germanium disulfide in #36 | DD-r2SCANH with spin-orbit coupling | bandgap difference (lowest direct − fundamental, DD-r2SCANH) 0.05 eV